Calculations on the Hf–Hf complex (HfAl–HfAl) in theta-Al2O3 in #12 (charge +1, spin 1/2, on the Al site with 6 O at a mean 1.93 Å and the Al site with 6 O at a mean 1.93 Å, about Cs symmetry, nucleus: Al with 4 O at 1.74 to 1.78 Å, 3.25 Å from the atom with the most spin, mean of 2 alike) with DFT-HSE06 (remark: the isotropic part lacks core polarization) yield an aluminum-27 A-tensor principal value closest to zero of 8.48 MHz, an intermediate-magnitude principal value of the ²⁷Al hyperfine tensor of 9.09 MHz and an aluminum-27 A-tensor principal value with the largest magnitude of 10.3 MHz. Calculations on the Zr–Sc complex (ZrAl–ScAl) in wurtzite AlN (charge -1, spin 1, about Cs symmetry, nucleus: Al with 4 N at 1.83 to 1.90 Å, 3.24 Å from the atom with the most spin, mean of 2 alike) with DFT-HSE06 (remark: the isotropic part lacks core polarization) yield an aluminum-27 A-tensor principal value closest to zero of 10.7 MHz, an intermediate-magnitude principal value of the ²⁷Al hyperfine tensor of 11.3 MHz and an aluminum-27 A-tensor principal value with the largest magnitude of 13.2 MHz.